Calculated properties

DFT-r2SCAN predicts that a complex of a substitutional Sn impurity and a substitutional N impurity in diamond-cubic germanium (at the measured lattice, charge -1, atom: Ge with 1 N at 1.91 Å and 3 Ge at 2.44 to 2.55 Å, 1.9 Å from the defect) has a Bader charge of Ge (ground state) of 0.52 e and a change in the Bader charge of Ge (from the perfect crystal) of 0.52 e.